Compound; Symmetry; System; Theory; Calculated electronic band gap [eV]
PdHfO4; P2/m; -; r2SCAN meta-GGA; 0.34
ZnSn2SiO5; P21; -; r²SCAN+rVV10; 1.32
Tc2ZnSi3; P4mm; -; HSE06 hybrid DFT; 0.80
Bi2Co2Ga2O9; Pbam; without spin polarization; r²SCAN+U+rVV10; 2.08
LaAu3C3; P-3m1; -; r2SCAN meta-GGA; 0.00
AlTa3N6; Ia-3; -; r2SCAN meta-GGA; 0.54
ordered MnCo2Sb0.5As0.5; P4/mmm; -; r2SCAN meta-GGA; 0.00
Li6O2(O2); C2/m; -; r2SCAN meta-GGA; 4.51
Y2Zn2Se5; Pmn21; -; r²SCAN+rVV10; 0.25
Ti5Co2ZnC5; P4/mmm; -; r2SCAN meta-GGA; 0.00
Na2CBr; Immm; -; HSE06 hybrid DFT; 4.84
MgTa; P4/nmm; -; r2SCAN meta-GGA; 0.00
Sr2Tc3O8; Cmmm; -; HSE06 hybrid DFT; 2.04
K2LiSb3O9; Pnn2; -; HSE06 hybrid DFT; 4.04
MoPO4; P-1; -; r²SCANh; 3.24
Na4InO2F3; R-3m; -; HSE06 hybrid DFT; 4.26